First-principles data

Within HSE06 hybrid DFT, Rb4Hf2O2F10 [C2/m, monoclinic] is found to have a calculated least direct gap of 6.22 eV.

Within r2SCAN meta-GGA, SrC3I [P21/m, monoclinic] is found to have a volume of 18.9 Å³ per atom.

Al3HgNi2 [R-3m, rhombohedral] was studied in r²SCAN, Reuss's bound at 300 K, where its Reuss bulk modulus at 300 K by r2SCAN equals 107.8 GPa.

As2TeO8 [P21/c, monoclinic] (wavelength: 266, thickness: 1200, diameter: 40, bias: 3, gap: HSE06, bands: semilocal) was studied in HSE06, with r²SCAN's spin-orbit correction, where its calculated band gap in the photodiode equals 3.36 eV.